Simulation summary

At the LAK ΔSCF on r2SCAN geometries level, a Ga atom (neighbours O at 1.82, 1.97, 2.06 and 2.09 Å; H at 1.57 Å; nearest metal Ga at 3.12 Å; 1.57 Å from the defect) at an O vacancy holding one H (charge -1; as H on metal; the missing O was bonded to 3 Ga; nearest metals Ga at 1.4 Å, Ga at 1.7 Å, Ga at 2.1 Å, Ga at 3.1 Å and Ga at 3.5 Å) in a-Ga₂O₃ (remark: not checked against measurements; a learned potential made the glass; metals trap two of the electrons; without the cell's charged background, about 0.2 eV higher per unit of positive charge) shows a Ga 2p BE shift vs. mean Ga BE of the defect-free film of -0.64 eV.